Computed values

Sc4As3P (space group Cmmm)
functional: r²SCAN
intraband plasma frequency: 2.41 eV
vF,rms: 6.48 ×10⁵ m/s
ρ0 × λ: 56.8 ×10⁻¹⁶ Ω m²
min. plasma freq.: 2.31 eV
Drude plasma energy (maximum over directions): 2.59 eV
product of resistivity and electron mean free path along the most favourable axis: 50.3 ×10⁻¹⁶ Ω m²

C₁₁H₉AgClN₃S (space group P1̄, triclinic)
functional: r2SCAN+rVV10
average Ag Bader charge: 0.46 e
average C Bader charge: 0.28 e
average N Bader charge: -1.33 e
average H Bader charge: 0.09 e
average S Bader charge: 0.28 e
average Cl Bader charge: -0.66 e

YAuTe2 (space group Imm2)
functional: HSE06
calculated energy gap: 0.00 eV

RbZnPuSe3 (space group Cmcm)
functional: r2SCAN+rVV10
net magnetic moment μ: 0.83 Bohr magnetons per atom

Sc₂Ni₅GaB₂ (space group P4/mbm, tetragonal)
functional: r²SCAN
ΔEf: -0.52 eV per atom

C₁₃H₁₆Ru (space group P1̄, triclinic)
functional: HSE06
calculated energy gap: 4.20 eV

TiFeAl (space group Cmcm, orthorhombic)
functional: r²SCAN
intensity reflection coefficient at 450 nm: 50 %
intensity reflection coefficient at 550 nm: 49 %
intensity reflection coefficient at 633 nm: 51 %
intensity reflection coefficient at 650 nm: 52 %

Ta₂Te (space group C2/m, monoclinic)
functional: r²SCAN
avg. Im ε_inter for λ from 800 to 2500 nm: 39